Computed values

| Formula | Case | Functional | Remark | Result |
|---|---|---|---|---|
| monoclinic (P21/c) ZrO2 with La on 6.25% of the cation sites and compensating vacancies on 1.56% of the O sites | clamped to the polar phase's (111) plane at +3% biaxial strain, in its own lowest orientation, one quasi-random Zr30La2O63 cell | r2SCAN+rVV10 | - | average volume per cation 35.05 Å3; σin-plane, mean (+ tensile, − compressive) 1.1 GPa |
| polar orthorhombic (Pca21) ZrO₂ with Mg on 3.12% of the cation sites and compensating vacancies on 1.56% of the O sites | (111) film under +1% biaxial strain, one quasirandom Zr₃₁MgO₆₃ supercell, lowest of the unconstrained polarization-reversal paths found, 32 f.u. reversed | r2SCAN+rVV10 | - | volume per cation site at the transition state 34.06 Å3; calculated bandgap energy (at the transition state) 4.36 eV |
| (Ca, Si)-codoped w-AlN with Ca on 8.33% and Si on 8.33% of cation sites | film orientation (0001), biaxial strain -2%, one Al₄₀Ca₄Si₄N₄₈ SQS, switching path: uniform, via layered hexagonal | r2SCAN+rVV10 | - | volume per cation site at the transition state 19.16 Å3; c/a ratio at the transition state 1.518; calculated bandgap energy (at the transition state) 3.59 eV |
| centrosymmetric orthorhombic (Pbcn) Hf₀.₅Zr₀.₅O₂ with Ge dopants on 18.8% of the metal sites | fully relaxed, single Hf₁₃Zr₁₃Ge₆O₆₄ SQS | r2SCAN+rVV10 | - | average volume per cation 33.53 Å3 |
| polar orthorhombic (Pca21) ZrO2 with Y on 6.25% of the cation sites and compensating vacancies on 1.56% of the O sites | (001) film at +2% biaxial strain, one quasi-random Zr30Y2O63 cell, lowest unconstrained path found for polarization reversal in 32 formula units | r2SCAN+rVV10 | - | volume per cation site at the transition state 35.39 Å3; calculated bandgap energy (at the transition state) 3.97 eV |
| wurtzite ZnO with Li on 16.7% of the cation sites and Sc on 16.7% of the cation sites | stress-free, one quasi-random Zn32Li8Sc8O48 cell | r2SCAN+rVV10 | - | average volume per cation 23.33 Å3; c/a axial ratio 1.499; mean u parameter 0.4047 |
| wz-AlN | (0001) growth plane, 0% biaxial strain | r2SCAN+rVV10 | - | average volume per cation 20.74 Å3; c/a axial ratio 1.602; mean u parameter 0.3817; σin-plane, mean (+ tensile, − compressive) -0.1 GPa |
| B-doped layered hexagonal GaN (20.8% of cation sites, layers held flat) | fully relaxed, single Ga₃₈B₁₀N₄₈ SQS | r2SCAN+rVV10 | - | average volume per cation 21.92 Å3; c/a axial ratio 1.743 |
| wz-GaN | (0001) film, equibiaxial strain +3%, lowest known unconstrained path from this search for polarization switching in 48 f.u. | r2SCAN+rVV10 | - | volume per cation site at the transition state 23.93 Å3; c/a ratio at the transition state 1.578; calculated bandgap energy (at the transition state) 1.89 eV |
| Sc-doped layered hexagonal GaN (41.7% of cation sites, layers held flat) | on a wurtzite-phase (0001) template at +2% epitaxial strain, single quasirandom Ga₂₈Sc₂₀N₄₈ supercell | r2SCAN+rVV10 | - | average volume per cation 23.28 Å3; c/a axial ratio 1.368; σin-plane, mean (+ tensile, − compressive) -10.2 GPa |
| silicon-doped wurtzite AlN (6.25% of the cation sites) with 2.08% compensating cation vacancies | (0001) film, +1% biaxial strain, one Al₄₄Si₃N₄₈ SQS | r2SCAN+rVV10 | - | average volume per cation 20.89 Å3; c/a axial ratio 1.580; mean u parameter 0.3843; σin-plane, mean (+ tensile, − compressive) 4.6 GPa |
| ZnO, layered hexagonal structure, planar layers (constrained) | lattice-matched in plane to wurtzite (0001), biaxially strained by -2% | r2SCAN+rVV10 | - | average volume per cation 21.58 Å3; c/a axial ratio 1.578; σin-plane, mean (+ tensile, − compressive) -33.0 GPa |
| polar orthorhombic (Pca21) ZrO₂ with Al on 6.25% of the cation sites and compensating vacancies on 1.56% of the O sites | (001)-oriented film at +2% epitaxial strain, biaxial, one Zr₃₀Al₂O₆₃ special quasirandom structure, uniform switching through the Pbcm phase, oxygen ions passing through the cation planes | r2SCAN+rVV10 | the polar phase is strongly distorted | volume per cation site at the transition state 33.77 Å3; calculated bandgap energy (at the transition state) 3.50 eV |
| Ce-doped polar orthorhombic HfO₂ (Pca2₁) with Ce on 12.5% of cation sites | (001) film, 0% biaxial strain, one Hf₂₈Ce₄O₆₄ SQS | r2SCAN+rVV10 | - | average volume per cation 34.14 Å3; average anion off-centring along the polar direction, relative to the fluorite sites 0.267 Å; σin-plane, mean (+ tensile, − compressive) 0.0 GPa |
| wurtzite AlN with Sc on 16.7% of the cation sites | (0001) film at -3% biaxial strain, one quasi-random Al40Sc8N48 cell | r2SCAN+rVV10 | - | average volume per cation 21.09 Å3; c/a axial ratio 1.659; mean u parameter 0.3760; σin-plane, mean (+ tensile, − compressive) -13.1 GPa |
| polar orthorhombic (Pca21) HfO₂ with La on 12.5% of the cation sites and F on 6.25% of the anion sites | zero external stress, one special quasi-random Hf₂₈La₄O₆₀F₄ cell, domain-wall-free switching with interchange of the spacer and polar layers | r2SCAN+rVV10 | another path to the same state is lower | volume per cation site at the transition state 36.76 Å3; calculated bandgap energy (at the transition state) 5.06 eV |
| wz-AlN with a cation-site Sc concentration of 12.5% | zero stress, single Al₄₂Sc₆N₄₈ SQS, homogeneous polarization switching via the nonpolar h-BN-like phase | r2SCAN+rVV10 | - | volume per cation site at the transition state 20.50 Å3; c/a ratio at the transition state 1.302; calculated bandgap energy (at the transition state) 2.98 eV |
| antipolar orthorhombic HfO₂ (space group Pbca) in which lanthanum and titanium substitute for 12.5% and 6.25% of the cations, respectively, and 3.12% of the oxygen sites are left empty to compensate | fully relaxed, single Hf₂₆La₄Ti₂O₆₂ SQS | r2SCAN+rVV10 | - | average volume per cation 34.16 Å3 |
| tetragonal (P42/nmc) ZrO2 with La on 12.5% of the cation sites and compensating vacancies on 3.12% of the O sites, with the dopants clustered on neighbouring sites | stress-free, Zr28La4O62 cell | r2SCAN+rVV10 | the tetragonal cell is distorted, and is tetragonal only on average; the atoms moved further after the cell was relaxed, which leaves some stress | average volume per cation 34.83 Å3 |
| h-BN-like ZnO with 2.08% Ti and 2.08% compensating vacancies on the cation sublattice, constrained to be planar | fully relaxed, single Zn₄₆TiO₄₈ SQS | r2SCAN+rVV10 | - | average volume per cation 22.43 Å3; c/a axial ratio 1.302 |
| monoclinic P21/c HfO₂ with 6.25% cation-site Mg doping and 3.12% of O sites vacant for charge compensation | coherent with the (111) plane of the polar phase at 0% biaxial strain, in its own most stable orientation, one SQS supercell (Hf₃₀Mg₂O₆₂) | r2SCAN+rVV10 | the monoclinic phase is strongly distorted | average volume per cation 34.53 Å3; σin-plane, mean (+ tensile, − compressive) 3.2 GPa |
| (Mg, Si)-codoped w-AlN with Mg on 16.7% and Si on 16.7% of cation sites | stress-free, one Al₃₂Mg₈Si₈N₄₈ SQS, most favourable unconstrained ferroelectric reversal path identified in a cell of 48 f.u. | r2SCAN+rVV10 | - | volume per cation site at the transition state 21.32 Å3; c/a ratio at the transition state 1.609; calculated bandgap energy (at the transition state) 3.56 eV |
| charge-compensated Al/Ga co-doped polar orthorhombic ZrO₂ (Pca2_1) with Al on 3.12% and Ga on 3.12% of cation sites and vacancies on 1.56% of O sites | stress-free, one Zr₃₀AlGaO₆₃ SQS, homogeneous ferroelectric reversal, oxygen shifting across the cation planes via the Pbcm phase | r2SCAN+rVV10 | - | volume per cation site at the transition state 32.81 Å3; calculated bandgap energy (at the transition state) 3.90 eV |
| nonpolar orthorhombic Pbcn HfO₂ co-doped with 3.12 cat.% Gd and 3.12 cat.% Sc and charge-compensated by vacancies on 1.56% of the oxygen sites | fully relaxed, single Hf₃₀GdScO₆₃ SQS | r2SCAN+rVV10 | - | average volume per cation 36.16 Å3 |